DFT results

DFT-PBEsol run on GaKPo2 in I4/mcm, no. 140 finished: lowest ω_opt(Γ) (< 0 if imaginary) = 39.55 cm-1
rVV10 run on SnGeBi2Te5 in R3m (remark: without LO-TO splitting) finished: highest phonon wavenumber at q = 0 (without LO–TO splitting) = 161 cm-1
DFT-r2SCAN run on Br4Cs2Pb in C2/m, no. 12, (010) biaxial strain, ε = -1% finished: energy relative to the unstrained structure = 0.707 meV per atom, avg. in-plane stress (+ = tension) = -0.282 GPa
r2SCAN+SOC run on TaZn3 in P4/mmm finished: density of states within about 0.2 eV of the Fermi energy = 0.245 states/eV per atom
PET-OMat-S+D3(BJ) (machine-learned potential) run on BeSTe2Zn2 in P6_3mc, no. 186 finished: G_Hill = 28.55 GPa, isotropic Young's modulus in the Voigt–Reuss–Hill (VRH) scheme = 73.62 GPa, single-crystal elastic constant C11 = 96.46 GPa, single-crystal elastic constant C12 = 39.41 GPa, single-crystal elastic constant C13 = 31.24 GPa, single-crystal elastic constant C33 = 130.1 GPa
DFT-HSE06 run on ordered Mg0.75Zn0.25S in Cmmm, no. 65 finished: theoretical VBM–CBM gap = 2.2 eV
DFT-HSE06 run on C4TaV3 in Pm-3m, no. 221 finished: heat of formation = -0.5 eV per atom
DFT-r2SCAN run on Br4I2InNaSr2 in P1, no. 1 finished: electron effective mass = 1.05 m_e
r2SCAN+rVV10 run on Bi2F12Mg in P-1, no. 2 finished: electron effective mass = 0.92 m_e
PBEsol+D3(BJ) run on ordered Hg0.25Zn0.75Se0.25Te0.75 in R3m, no. 160 finished: lowest ω_opt(Γ) (< 0 if imaginary) = 21.22 cm-1
HSE06+D3(BJ) run on Sc2S3 in P-3m1 finished: theoretical minimum direct band gap = 3.333 eV [observed: Sc2S3 (Fddd): band gap 2.8 eV]
DFT (LDA) run on Al3AuRu2 in Cmmm, no. 65 finished: heat of formation = -0.7 eV per atom
DFT-r2SCAN run on AlIn2Zr3 in P4/mmm, no. 123 finished: basal-plane ρ_e-ph at 300 K = 14.36 micro-ohm cm, c-axis ρ_e-ph at 300 K = 54.57 micro-ohm cm, dimensionless electron–phonon coupling λ_el-ph = 0.342, conduction-electron mean free path at 300 K = 7.418 nm
DFT-PBEsol run on CaCdS4Zn2 in Amm2, no. 38, ε_[100] = -0.75%, uniaxial finished: lowest ω_opt(Γ) (< 0 if imaginary) = 43.05 cm-1, ⟨ε_∞⟩ = 5.679, long-wavelength index of refraction (isotropic average) = 2.383
DFT-HSE06 run on HfLa2MgO6 in R-3, no. 148 finished: electron effective mass = 1.52 m_e
DFT-r2SCAN run on ordered CuInSe0.5S0.5Te in C2, no. 5 (remark: doubtful: the gap is so narrow that the bands may be inverted) finished: electron effective mass = 0.04 m_e
Stillinger-Weber (force field) run on zinc sulfide in R3m, no. 160, (0001) biaxial strain, ε = +1.5% finished: lowest ω_opt(Γ) (< 0 if imaginary) = 58.57 cm-1
PET-OMAD-S (machine-learned potential) run on Ta2PdSi2 in Immm finished: average volume per atom = 15 Å^3/atom
BEEF-vdW run on NiPdZn2As2 in P-4m2 finished: lowest ω_opt(Γ) (< 0 if imaginary) = 71.90 cm-1
DFT-r2SCAN run on ordered Mg0.25Hg0.25Zn0.5Te in P3m1, no. 156 (remark: without LO-TO splitting) finished: highest phonon wavenumber at q = 0 (without LO–TO splitting) = 273 cm-1
DFT-PBEsol run on O8RbS2Sc in P-3m1, no. 164 (remark: doubtful) finished: m_h* (harmonic average over directions) = 3.255 m_e
AM05 run on CdCuGa2La in I-4m2, no. 119 finished: heat of formation = -0.4 eV per atom
BEEF-vdW run on Pb2Sn2SSe3 in Pmm2, +0.75% uniaxial strain along [010] finished: average volume per atom = 30 Å^3/atom
PET-MAD-S 1.6+D3(BJ) (machine-learned potential) run on Li2MgZnN2 in R3m finished: B_0 = 115 GPa
HISS run on Ag2GeLaSi in I4mm, no. 107, (001) biaxial strain, ε = +2.4% finished: average volume per atom = 21 Å^3/atom
DFT-HSE06 run on germanium monoxide in P2_13, no. 198 finished: ω_max(Γ) of the simulation cell = 468.8 cm-1
LAK run on Cu2Ir2Pd in C2/m, no. 12 finished: density of states within about 0.4 eV of the Fermi energy = 0.731 states/eV per atom
DFT-r2SCAN run on ordered In0.8Al0.2Sb in R3m, no. 160 finished: crystal density = 5.347 g/cm³, mean distance to the closest neighbouring atom = 2.784 Å, lattice parameter a = 4.581 Å, c = 56.13 Å, average distance from the Sb site to its 4 nearest neighbors = 2.806 Å
DFT-r2SCAN run on C3Ca2 in Pnnm, no. 58 finished: crystal density = 2.266 g/cm³, mean distance to the closest neighbouring atom = 1.791 Å, lattice parameter a = 5.577 Å, b-axis length = 6.937 Å, c = 4.402 Å, average distance from the Ca site to its 5 nearest neighbors = 2.546 Å
DFT (LDA) run on K2RbBiF6 in R3, +2% biaxial strain in the (11-20) plane finished: energy relative to the unstrained structure = 1.590 meV per atom, avg. in-plane stress (+ = tension) = 0.644 GPa
r2SCAN+D3(BJ)-ATM run on tin disulfide in Pna2_1, no. 33 finished: ε_s = 9 [observed: SnS2 (P-3m1): static permittivity 6.2 (along c, infrared reflectivity)]
DFT-PBEsol run on MgO4Te in I-4, no. 82 finished: single-crystal elastic constant C33 = 13.59 GPa, single-crystal elastic constant C44 = 4.36 GPa, VRH Poisson's ratio = 0.261, v_L (polycrystal) = 2.533 km/s, aggregate shear-wave velocity V_S = 1.440 km/s, Debye temperature from elastic constants = 170.0 K